- monoclinic HfO₂ (P2₁/c), Ta in an interstitial position, charge +2, spin 1/2, about C1 symmetry, nucleus: Hf with 7 O at 2.05 to 2.25 Å, 3.83 Å from the atom with the most spin: HSE (remark: hardly checked against measurements for such a metal; the isotropic part lacks core polarization) isotropic ¹⁷⁷Hf hyperfine coupling a 7.39 MHz, axial ¹⁷⁷Hf hyperfine coupling b (A∥ = a + 2b) 0.41 MHz